Task: estimate the DFT (LDA) result for polar Pca2₁ Hf0.5Zr0.5O2 with cation-site Y and anion-site F fractions of 12.5% and 6.25% respectively (zero stress, single Hf14Zr14Y4O60F4 SQS, homogeneous polarization switching via Pbcm, O ions crossing the cation planes) (remark: the same calculation in r2SCAN+rVV10 missed its lab check; real films switch at far lower fields).
Answer: intrinsic coercive field from the maximum slope of the switching path, forward 17.2 MV/cm and theoretical intrinsic coercivity from the steepest slope of the polarization-reversal path, backward 17.0 MV/cm

Task: estimate the DFT (LDA) result for cation-deficient wurtzite Zn0.67Mg0.33O with 4.17% of cation sites vacant to compensate La on 8.33% of cation sites (σ = 0, Zn26Mg16La4O48 SQS (one configuration), homogeneous P reversal, wurtzite → h-BN-like → inverted wurtzite) (remark: the same calculation in r2SCAN+rVV10 missed its lab check; includes an atom's hop to another site; real films switch at far lower fields).
Answer: intrinsic coercive field from the maximum slope of the switching path, forward 13.7 MV/cm and theoretical intrinsic coercivity from the steepest slope of the polarization-reversal path, backward 15.7 MV/cm